Simulation summary

According to r2SCAN+U+rVV10, Cu₅CdSi₈O₂₄H₄ [P1̄, No. 2] has a bulk elastic modulus of 76 GPa.
According to r2SCAN, barium zirconium arsenide (BaZrAs₂) [R3̄m, No. 166] has a bulk elastic modulus of 68 GPa.
According to r2SCAN, manganese platinum boride (Mn₃PtB₄) [Pmmm, No. 47] has a bulk elastic modulus of 193 GPa.
At the r2SCAN level, TaNbHg intermetallic [P4/nmm, No. 129] shows a bulk elastic modulus of 129 GPa.